According to r2SCAN with spin–orbit coupling, electrons in Ag2HgI4 in I-4 has a thermoelectric power (TEP) at 600 K with doping of 1e+18 per cubic centimetre of -419 μV K⁻¹, a thermoelectric power (TEP) at 600 K with doping of 1e+19 per cubic centimetre of -230 μV K⁻¹, a thermoelectric power (TEP) at 600 K with doping of 1e+20 per cubic centimetre of -102 μV K⁻¹ and a thermoelectric power (TEP) at 600 K with doping of 1e+21 per cubic centimetre of -53 μV K⁻¹.